{"compound": "the product complex of the gas-phase ligand exchange Mo(N(CH3)2)4 + SiH2Cl2 → Mo(N(CH3)2)3Cl + SiH2ClN(CH3)2", "system": "singlet", "method": "ωB97X-D3(BJ)", "entropy at 298 K and 1 bar relative to the separated reactants [J/(mol K)]": -215.7, "N-Si distance (additional bond between the two reactants) [Å]": 2.01, "N-Si Mayer bond order (additional bond between the two reactants)": 0.52, "total Hirshfeld charge on the first reactant's atoms [e]": 0.43}
{"compound": "the product complex of the gas-phase reaction RuCp2 + Si(OH)(NH2)3 → Ru(OSi(NH2)3)Cp + CpH", "system": "singlet; second reactant: a molecular model of a silanol on nitride; surface modeled: silicon nitride", "method": "ωB97X-D3(BJ)", "entropy at 298 K and 1 bar relative to the separated reactants [J/(mol K)]": -181.7, "Ru-N distance (additional bond between the two reactants) [Å]": 2.15, "Ru-N Mayer bond order (additional bond between the two reactants)": 0.48, "total Hirshfeld charge on the first reactant's atoms [e]": 0.20}
{"compound": "product complex of the gas-phase abstraction Mo(PhEt)2 + OH → Mo(cyclo[C(CHCH3)CHCHCHCHCH])(PhEt) + H2O", "system": "doublet; PhEt: ethylbenzene", "method": "ωB97X-D3(BJ)", "entropy at 298 K and 1 bar relative to the separated reactants [J/(mol K)]": -106.4, "total Hirshfeld charge on the first reactant's atoms [e]": 0.15, "net spin population on the first reactant's atoms": 1.00}
{"compound": "product complex of the gas-phase reaction Si(CH3)3(N(CH3)2) + Si(O)(OSiH3)3 → Si(CH2)(CH3)2(N(CH3)2) + Si(OH)(OSiH3)3", "system": "doublet; second reactant: a molecular model of a non-bridging oxygen, which is an Si-O radical; surface modeled: silica", "method": "ωB97X-D3(BJ)", "entropy at 298 K and 1 bar relative to the separated reactants [J/(mol K)]": -212.5, "total Hirshfeld charge on the first reactant's atoms [e]": 0.30, "net spin population on the first reactant's atoms": 0.97}
{"compound": "pre-abstraction complex for RhH(CO)4 + CH3 → Rh(CO)4 + CH4 (gas phase)", "system": "multiplicity = 2", "method": "ωB97X-D3(BJ)", "entropy at 298 K and 1 bar relative to the separated reactants [J/(mol K)]": -78.1, "total Hirshfeld charge on the first reactant's atoms [e]": -0.01, "net spin population on the first reactant's atoms": 0.04}
{"compound": "reactant complex of the gas-phase abstraction Ni(dmap)2 + OH → Ni(CH3N(CH3)CH2CH(CH2)O)(dmap) + H2O", "system": "doublet; dmap: 1-dimethylamino-2-propoxide", "method": "ωB97X-D3(BJ)", "entropy at 298 K and 1 bar relative to the separated reactants [J/(mol K)]": -147.8, "Ni-O distance (additional bond between the two reactants) [Å]": 1.95, "Ni-O Mayer bond order (additional bond between the two reactants)": 0.78, "total Hirshfeld charge on the first reactant's atoms [e]": 0.32, "net spin population on the first reactant's atoms": 0.76}
{"compound": "product adduct of MoO(CH3)F3 and SiF(OSiH3)3 resulting from the gas-phase reaction between MoOF4 and Si(CH3)(OSiH3)3", "system": "singlet; second reactant: a molecular model of a methyl; surface modeled: a low-k organosilicate", "method": "ωB97X-D3(BJ)", "entropy at 298 K and 1 bar relative to the separated reactants [J/(mol K)]": -162.7, "total Hirshfeld charge on the first reactant's atoms [e]": -0.05}
{"compound": "product complex of the gas-phase reaction CoCp2 + Si(NH2)4 → Co(NHSi(NH2)3)Cp + CpH", "system": "doublet; second reactant: a molecular model of an amino group; surface modeled: silicon nitride", "method": "ωB97X-D3(BJ)", "entropy at 298 K and 1 bar relative to the separated reactants [J/(mol K)]": -146.5, "Co-N distance (additional bond between the two reactants) [Å]": 2.00, "Co-N Mayer bond order (additional bond between the two reactants)": 0.52, "total Hirshfeld charge on the first reactant's atoms [e]": 0.02, "net spin population on the first reactant's atoms": 0.95}